Simulation summary

Calculations on the V_{In} defect in CdInPSe (R3m) with HSE yield an ε(+/3+) − E_v of 0.51 eV, an E_c − ε(+/3+) of 0.85 eV, an ε(3−/2−) − E_v of 1.31 eV and an E_c − ε(3−/2−) of 0.05 eV.
Calculations on the V_{As} defect in InAsS3 (Cmc2_1) with HSE yield an ε(3−/−) − E_v of 0.64 eV and an E_c − ε(3−/−) of 0.86 eV.
Calculations on the O_{i} defect in hafnium germanate (I4_1/a) with HSE yield an ε(+/2+) − E_v of 0.84 eV, an E_c − ε(+/2+) of 5.40 eV, an ε(0/+) − E_v of 0.96 eV, an E_c − ε(0/+) of 5.28 eV, an ε(2−/0) − E_v of 3.04 eV and an E_c − ε(2−/0) of 3.20 eV.
Calculations on the Mo_{W} defect in WO(P2O7) (C2/m) with r2SCAN+rVV10 with HSE06 band edges (remark: Its formation energy is below zero at every Fermi level, so either the crystal takes up this defect in bulk, or a competing phase that would limit it isn't listed) yield an ε(−/0) − E_v of 3.04 eV and an E_c − ε(−/0) of 0.56 eV.
With HSE, we obtain for Li on Zn's site in Ag2CdZn3Ga2S8 (P1) (site 1a at 0.49 0.83 0.76) an ε(0/+) − E_v of 0.08 eV, an E_c − ε(0/+) of 2.58 eV, an ε(−/0) − E_v of 0.13 eV and an E_c − ε(−/0) of 2.53 eV.
With r²SCAN, we obtain for a Ti_{Al}-C_{Al} pair in sapphire (alumina) (remark: C_Al–Ti_Al(0) has rearranged away from the named sites) an ε(0/2+) − E_v of 3.19 eV.
Calculations on the Cl_{O} defect in celestine (strontium sulfate) (Pnma) (Wyckoff 4c, x = 0.2, y = 0.25, z = 0.54) with HSE yield an ε(−/+) − E_v of 3.73 eV and an E_c − ε(−/+) of 4.37 eV.
Calculations on the Sc_{Mg} defect in beta-magnesium pyrophosphate (C2/m) with r2SCAN with HSE06 band edges yield an ε(0/+) − E_v of 5.96 eV and an E_c − ε(0/+) of 1.54 eV.